Compound, Symmetry, Functional, Remark, Result
Tl₂Pt₂O₇, No. 227, r2SCAN + spin-orbit coupling, "The undoped crystal's own electrons and holes change the coefficient by 10 μV/K or more up to 10¹⁹ per cm³ at 900 K, and the second set's often at heavier doping and lower temperature too. Those values hang on the gap, and on giving electrons and holes the same relaxation time. r2SCAN usually makes a gap too narrow. HSE06 gives these bands a gap of 1.70 eV", intrinsic electrical conductivity divided by the relaxation time at 600 K 0.0010 ×10¹⁸ per Ω m s; intrinsic electrical conductivity divided by the relaxation time at 900 K 0.031 ×10¹⁸ per Ω m s
BaCa₂Se₃, No. 164, r2SCAN+rVV10 and r2SCAN, -, frequency of the strongest IR mode 168 cm-1; intensity of the strongest infrared line 962 km/mol; summed IR intensity ΣI_IR 1602 km/mol; highest polar longitudinal optical phonon frequency 249 cm-1
α-MnGa₂S₄, -, r2SCAN, -, one-dimensional r.m.s. amplitude of vibration of manganese atoms at 298 K 0.121 angstrom; one-dimensional r.m.s. amplitude of vibration of gallium atoms at 298 K 0.096 angstrom; one-dimensional r.m.s. amplitude of vibration of sulfur atoms at 298 K 0.101 angstrom
ordered Mg₀.₁₂₅Cd₀.₈₇₅Te, No. 216, r2SCAN and r2SCAN+rVV10, -, εs 10